Simulation summary

compound & space group & functional & result \\
\hline
Sr$_2$Cu$_3$ZnAs$_4$ & P$\bar{4}$m2 & DFT (r2SCAN) & small-sphere absorption in water over the 400–700 nm range 11 μm²/μm³; small-sphere absorption in water over the 700–1350 nm range 9.9 μm²/μm³ \\
CaScSn & P4/nmm & DFT (r2SCAN) & solar absorptance of an opaque sample 57 %; daylight transmittance of a 10 nm film 29 %; hyperbolic bandwidth 0.00 eV; avg. Im ε$_{inter}$ for λ from 800 to 2500 nm 9.3 \\
Hf$_2$In$_4$Ga & P4/mbm & DFT (r2SCAN) & average volume per atom 22.2 Å³/atom \\
Sr$_2$ZrTaO$_6$ & C2/m & DFT (r2SCAN) & density of states at the Fermi energy including spin-orbit interaction 0.22 per eV per atom \\
Ag2ZrS3 & Cc & r²SCAN shifted to the HSE06 gap & index of refraction at 22° to the a-axis for a wavelength of 589 nm 3.37; principal refractive index at 589 nm (axis inclined 48° to c) 3.51; refractive index n along [010] at λ = 589 nm 3.94 \\
Ru5GaAl6 & Immm & DFT (r2SCAN) & bulk modulus B 197 GPa \\
Ca$_3$Ir$_2$Ge$_4$ & C2/m & DFT (r2SCAN) & reflectance at 450 nm 43 %; reflectance at 550 nm 44 %; reflectance at 633 nm 43 %; reflectance at 650 nm 44 % \\
BaAcPd$_2$P$_2$ & P$\bar{3}$m1 & DFT (r2SCAN) & average volume per atom 23.7 Å³/atom \\
V$_2$Ni$_9$Ag & P4/mmm & DFT (r2SCAN) & worst-axis ρ$_{0λ}$ 64.3 ×10⁻¹⁶ Ω m² \\
CoHf$_6$Cl$_{15}$ & Im$\bar{3}$m & r²SCAN with spin–orbit coupling & SOC-corrected r2SCAN band gap 1.44 eV \\
Ca$_4$MgAl$_2$ & R$\bar{3}$m & DFT (r2SCAN) & small-sphere absorption in water over the 400–700 nm range 23 μm²/μm³; small-sphere absorption in water over the 700–1350 nm range 7.8 μm²/μm³ \\
LaPdPt & Cmcm & DFT (r2SCAN) & worst-axis ρ$_{0λ}$ 33.7 ×10⁻¹⁶ Ω m² \\
Ba$_2$PtSbN & P4/mmm & r²SCAN+rVV10 & Sb 5p orbital occupancy per atom 4.4; Sb 5p-band center vs. E$_F$ (occupied states) -1.48 eV; N 2p orbital occupancy per atom 4.3; N 2p-band center vs. E$_F$ (occupied states) -4.51 eV \\
Ca$_3$P$_2$ (tricalcium diphosphide) & P$\bar{3}$m1 & r²SCAN+rVV10 & P 3p orbital occupancy per atom 5.0; occupied P 3p band center relative to the valence band maximum -1.33 eV \\
CrAgAl$_2$ & P4/mmm & DFT (r2SCAN) & bulk modulus B 114 GPa \\
ScMgIr2Ga2 & P-3m1 & DFT (r2SCAN) & wavelength of the dip in reflectivity 460 nm; dip reflectance 48 % \\
SrCuScSe$_3$ & Cmcm & DFT (r2SCAN) & V$_{zz}$ at the Sr nucleus 1.54 ×10²¹ V/m²; EFG asymmetry parameter η at the Sr site 0.59; magnitude of the Sr quadrupole coupling constant 11.3 MHz; maximum strontium nuclear quadrupole resonance (NQR) frequency 1.83 MHz; V$_{zz}$ at the Cu nucleus 0.73 ×10²¹ V/m²; EFG asymmetry parameter η at the Cu site 0.55 \\
Zr2Co & Cmcm & DFT (r2SCAN) & worst-axis ρ$_{0λ}$ 18.5 ×10⁻¹⁶ Ω m² \\
Li$_2$Cu$_2$NpS$_4$ & C2/m & DFT (r2SCAN) & maximum sphere-projected spin moment 2.96 Bohr magnetons \\
YbPtH$_4$ & Cmcm & DFT (r2SCAN) & formation energy from the elements -0.53 eV/atom \\
Mg$_3$Pt$_2$Ag & Cmmm & DFT (r2SCAN) & imaginary part of the interband dielectric function at 3 eV 7.8; imaginary part of the interband dielectric function at 5 eV 3.8 \\
L21 Cu$_2$HfAl & - & DFT (r2SCAN) & unscreened Drude plasma energy 5.82 eV; first (lowest) plasmon energy 16.36 eV; interband threshold energy E$_{ib}$ 0.48 eV; plasmonic figure of merit −ε′/ε″ at 633 nm 0.07; solar absorptance of an opaque sample 47 %; daylight transmittance of a 10 nm film 32 % \\
Ca$_3$ZnO$_4$ & Cmmm & DFT (r2SCAN) & ΔE(VB1–VB2) 0.00 eV \\
LiCm2IrO6 & P21/c & DFT (r2SCAN) & formation energy from the elements -2.46 eV/atom \\